Compound & Case & Functional & Remark & Ga 2p3/2 binding energy (referenced to the vacuum level of the adsorbate-free surface, calibrated to one measured line) [eV] \\
\hline
clean GaN(10-10) & surface Ga atom (bonded to 3 N, and to Cl of the adsorbate; 0.1 Å below the adsorbate-free surface's top heavy atom) beside reacted AlCl3 (split into AlCl2 (on Ga and N) and Cl (on Ga)), coverage 1.01 × 10¹⁴ cm⁻² & r2SCAN ΔSCF on r2SCAN+rVV10 geometries & its lab check passed, but had no case like this; its calibration, in a metal, may not carry over; other products may be lower & 1122.57 \\
clean β-Ga₂O₃(010) surface & surface Ga atom (bonded to 3 O, and to N of the adsorbate; 0.1 Å below the adsorbate-free surface's top heavy atom) beside intact adsorbed aniline, coverage 0.73 × 10¹⁴ cm⁻² & HSE06 ΔSCF on r2SCAN+rVV10 geometries & its lab check passed, but had no case like this; the surface is metastable, as it has a lower form; its calibration, in a metal, may not carry over & 1123.06 \\
amorphous InGaZnO₄ bearing 6.9 OH groups per square nanometer & surface Ga atom (bonded to 3 O, and to N of the adsorbate; 1.1 Å below the adsorbate-free surface's top heavy atom) beside the adsorbed product of the step O-Zr(C5H5)(NMe2)2* + H2O → O-Zr(C5H5)(NMe2)(OH)* + HNMe2 (earlier: ZrCp(NMe2)3 binds at O-H and loses NMe2 as HNMe2), coverage 0.86 × 10¹⁴ cm⁻² & PBEsol ΔSCF on r2SCAN+rVV10 geometries & its lab check passed, but had no case like this; one small patch, and a learned potential made the glass; the surface is metastable, as it has a lower form; its calibration, in a metal, may not carry over; the product may have lower forms & 1121.70 \\